With DFT-PBEsol, we obtain for interstitial W in 4H-SiC (P63mc) (4H polytype, neutral) (remark: from a small supercell, whose images affect the defect strongly) a shortest W–C distance around W (×3) of 2.18 Å, a shortest W–Si distance around W (×3) of 2.23 Å, a d(W–C) for the 4th–6th nearest C atoms of 2.31 Å and a d(W–Si) for the 4th–6th nearest Si atoms of 2.46 Å.